At the r2SCAN+U level, Ca7NiIr2O12 [R32] shows a rms displacement along one axis at 298 K (Ca) of 0.082 Å, a rms displacement along one axis at 298 K (Ni) of 0.094 Å, a rms displacement along one axis at 298 K (Ir) of 0.058 Å and a rms displacement along one axis at 298 K (O) of 0.092 Å.
According to r2SCAN, Zr2Fe [I4/mcm] has a rms displacement along one axis at 298 K (Zr) of 0.097 Å and a rms displacement along one axis at 298 K (Fe) of 0.102 Å.
At the r2SCAN level, Ba1 Pt2 S3 [P41212, #92] shows a rms displacement along one axis at 298 K (Ba) of 0.144 Å, a rms displacement along one axis at 298 K (Pt) of 0.093 Å and a rms displacement along one axis at 298 K (S) of 0.112 Å.
According to r2SCAN, Al1 La2 N3 [C2/c, #15] has a rms displacement along one axis at 298 K (La) of 0.073 Å, a rms displacement along one axis at 298 K (Al) of 0.063 Å and a rms displacement along one axis at 298 K (N) of 0.085 Å.
According to r2SCAN+rVV10, Sc3In3HfSe8 [R-3m] has a rms displacement along one axis at 298 K (Sc) of 0.098 Å, a rms displacement along one axis at 298 K (In) of 0.172 Å, a rms displacement along one axis at 298 K (Hf) of 0.095 Å and a rms displacement along one axis at 298 K (Se) of 0.097 Å.
According to r2SCAN, TmCuB5O10 [Ibam] has a rms displacement along one axis at 298 K (Tm) of 0.067 Å, a rms displacement along one axis at 298 K (Cu) of 0.077 Å, a rms displacement along one axis at 298 K (B) of 0.072 Å and a rms displacement along one axis at 298 K (O) of 0.086 Å.
At the r2SCAN+U level, Cr1 Fe3 O8 Zn2 [R-3m, #166] shows a rms displacement along one axis at 298 K (Zn) of 0.073 Å, a rms displacement along one axis at 298 K (Fe) of 0.067 Å, a rms displacement along one axis at 298 K (Cr) of 0.059 Å and a rms displacement along one axis at 298 K (O) of 0.070 Å.
According to r2SCAN+U, Cr3 Fe1 O8 Zn2 [R-3m, #166] has a rms displacement along one axis at 298 K (Zn) of 0.071 Å, a rms displacement along one axis at 298 K (Fe) of 0.065 Å, a rms displacement along one axis at 298 K (Cr) of 0.057 Å and a rms displacement along one axis at 298 K (O) of 0.067 Å.
According to r2SCAN+U, Co2 Li1 O4 [P2/m, #10] has a rms displacement along one axis at 298 K (Li) of 0.151 Å, a rms displacement along one axis at 298 K (Co) of 0.060 Å and a rms displacement along one axis at 298 K (O) of 0.071 Å.
According to r2SCAN+rVV10, NaLaSe2 [R-3m] has a rms displacement along one axis at 298 K (Na) of 0.147 Å, a rms displacement along one axis at 298 K (La) of 0.097 Å and a rms displacement along one axis at 298 K (Se) of 0.103 Å.
According to r2SCAN, Ca2 O6 Sc1 Ta1 [P21/c, #14] has a rms displacement along one axis at 298 K (Ca) of 0.083 Å, a rms displacement along one axis at 298 K (Sc) of 0.062 Å, a rms displacement along one axis at 298 K (Ta) of 0.054 Å and a rms displacement along one axis at 298 K (O) of 0.081 Å.
According to r2SCAN, Ba3Ta2O7 [I4/mmm] has a rms displacement along one axis at 298 K (Ba) of 0.079 Å, a rms displacement along one axis at 298 K (Ta) of 0.054 Å and a rms displacement along one axis at 298 K (O) of 0.080 Å.
At the r2SCAN+rVV10 level, Ba4BiSbO [I4mm] shows a rms displacement along one axis at 298 K (Ba) of 0.119 Å, a rms displacement along one axis at 298 K (Bi) of 0.113 Å, a rms displacement along one axis at 298 K (Sb) of 0.107 Å and a rms displacement along one axis at 298 K (O) of 0.117 Å.
At the r2SCAN level, GdMoO4F [P21/c] shows a rms displacement along one axis at 298 K (Gd) of 0.078 Å, a rms displacement along one axis at 298 K (Mo) of 0.080 Å, a rms displacement along one axis at 298 K (O) of 0.108 Å and a rms displacement along one axis at 298 K (F) of 0.116 Å.
At the r2SCAN level, F8 Si1 Zn2 [C2/m, #12] shows a rms displacement along one axis at 298 K (Zn) of 0.093 Å, a rms displacement along one axis at 298 K (Si) of 0.079 Å and a rms displacement along one axis at 298 K (F) of 0.106 Å.
According to r2SCAN, In1 La1 S3 Zn1 [Pnma, #62] has a rms displacement along one axis at 298 K (La) of 0.097 Å, a rms displacement along one axis at 298 K (Zn) of 0.119 Å, a rms displacement along one axis at 298 K (In) of 0.177 Å and a rms displacement along one axis at 298 K (S) of 0.105 Å.